Simulation summary

Formula & Space group & Case & Functional & Remark & ΔE_sub [eV] \\
\hline
MoPd9Ag2 & P4/mmm, tetragonal & In-on-Ag substitution (InAg), 1 in 4 & PET-OMAD-S (machine-learned potential) & - & -1.8 \\
Mo3GaSe3 & P63/m, hexagonal & Zn-on-Ga substitution (ZnGa), 1 in 4 & r²SCAN+rVV10 & doubtful & 0.5 \\
In4Ga3N7 & Cm, monoclinic & As-on-N substitution (AsN) (site 6 of 7), 1 in 21 & PBEsol & - & 1.8 \\
RuAl6 & Cmcm, orthorhombic & Ag-on-Al substitution (AgAl) (site 3 of 3), 1 in 24 & r2SCAN & - & 0.5 \\
La8Ge5Sn & I-4, tetragonal & As-on-Ge substitution (AsGe) (site 1 of 2), 1 in 10 & SevenNet-0 (machine-learned potential) & - & -1.2 \\
BaIrZnIn & R3m, rhombohedral & Cu-on-Zn substitution (CuZn), 1 in 8 & N12 & doubtful: it includes the strain energy of another functional's geometry & 0.5 \\
NbRu2Al & Fm-3m & Pb substituting for Nb, 1 in 8 & PET-MAD-S 1.6 (machine-learned potential) & - & 2.8 \\
Pb3Sn2S2Te3 & Cm & Al substituting for Sn (next to 3 S and 3 Te), 1 in 6 & LDA & doubtful: it includes the strain energy of another functional's geometry & 0.0 \\
TiPtSe4 & - & Ta-on-Ti substitution (TaTi) in a sheet, 1 in 6 & vdW-DF3-opt1 & doubtful: it includes the strain energy of another functional's geometry & 1.3 \\
In2Ga6P7As & R3m & Hg substituting for Ga (site 6 of 6), 1 in 18 & MACE-MPA-0 (machine-learned potential) & - & 1.1 \\
CdPSe2S & - & Sb-on-Se substitution (SbSe) in a sheet, 1 in 12 & PET-OMat-S (machine-learned potential) & - & 1.6 \\
In6P2As3Sb & P1 & Se substituting for P (site 1 of 2), 1 in 4 & HSE06 & doubtful: it includes the strain energy of another functional's geometry & -0.1 \\
Ta2WVS8 & P3m1, trigonal & As-on-S substitution (As_S) (site 6 of 8), 1 in 24 & HSE06+D3(BJ) & doubtful: it includes the strain energy of another functional's geometry & 2.2 \\
Sc2VAlO6 & R3 & Ge substituting for Al, 1 in 4 & r²SCAN+rVV10 & - & 4.6 \\
Ti3VC3 & Cmcm, orthorhombic & Ta-on-Ti substitution (Ta_Ti) (site 2 of 2), 1 in 12 & BEEF-vdW & doubtful: it includes the strain energy of another functional's geometry & 0.0 \\
Ti4NiC2 & Cmcm, orthorhombic & Al-on-Ni substitution (AlNi), 1 in 6 & MACE-MPA-0 (machine-learned potential) & - & 0.3 \\
Li2B2S5 & Cmcm, orthorhombic & C-on-B substitution (CB), 1 in 8 & PBEsol+D3(BJ) & doubtful: it includes the strain energy of another functional's geometry & 3.1 \\
MgHfZn2 & Fm-3m, cubic & Ga-on-Zn substitution (GaZn), 1 in 16 & r²SCAN+SOC & - & 0.0 \\
sodium manganese pyrophosphate (Na2MnP2O7) & P-1, triclinic & Mg-on-Na substitution (MgNa) (5-fold site), 1 in 8 & HSE06 & - & 1.7 \\
Nb3Te4 & P63/m, hexagonal & Mo-on-Nb substitution (MoNb), 1 in 12 & BLYP & doubtful: it includes the strain energy of another functional's geometry & 0.7 \\
Ba2LaRuO6 & P-1, triclinic & Na-on-Ba substitution (NaBa), 1 in 6 & WC & not the ground state; doubtful: it includes the strain energy of another functional's geometry & 3.9 \\
Mg3Au2Zn4 & C2/m, monoclinic & Li-on-Zn substitution (LiZn) (next to 2 Au, 6 Mg and 2 Zn), 1 in 16 & MACE-MPA-0 (machine-learned potential) & - & -0.2 \\
Cu3Au-type Pt3In & - & Au-on-In substitution (AuIn), 1 in 8 & r²SCAN+rVV10 & - & 2.3 \\
AgCd2GaSe4 & I-42m, tetragonal & Ge-on-Ga substitution (GeGa), 1 in 5 & r2SCAN & doubtful & 1.8 \\
beta-Mn3Al9Si & - & Cr-on-Mn substitution (CrMn), 1 in 6 & r2SCAN & - & 0.5 \\
GeBi4Te7 & P-3m1, trigonal & Nb-on-Bi substitution (NbBi) (site 2 of 2), 1 in 12 & PBEsol & doubtful: it includes the strain energy of another functional's geometry & 0.8 \\
BaCaTe4 & P4/nbm & Sr substituting for Ca, 1 in 8 & PET-OMat-S+D3(BJ) (machine-learned potential) & - & -0.2 \\
Ta2NbWSe8 & Pmm2 & Bi substituting for Se (next to 1 Ta and 2 W), 1 in 16 & MACE-MPA-0 (machine-learned potential) & doubtful: it includes the strain energy of another functional's geometry & 1.8 \\
Ta3AsP2 & P-6m2, hexagonal & S-on-P substitution (SP), 1 in 8 & r2SCAN & - & -0.2 \\
tetragonal copper cadmium germanium selenide & - & Mg-on-Cu substitution (MgCu), 1 in 8 & PET-OMAD-S (machine-learned potential) & - & -1.4 \\
Y3CuAl3Si2 & P31m & Cd substituting for Al, 1 in 9 & HSE06 & doubtful: it includes the strain energy of another functional's geometry & 0.5 \\
WAs2 & C2/m & Bi substituting for As (8-fold site), 1 in 24 & PET-MAD-S 1.6 (machine-learned potential) & - & 1.4 \\